Computed values

Formula & Space group & System & Functional & Remark & Surface energy per unit area [J m⁻²] \\
\hline
trigonal HgSiN$_2$(11$\bar{2}$0) surface & P3m1, #156 & film thickness 6.3 Å & PET-OMat-S (machine-learned potential) & doubtful: the cells may differ in a second way, such as a distortion that only some of them made, so their differences needn't come from the stated change & -0.34 \\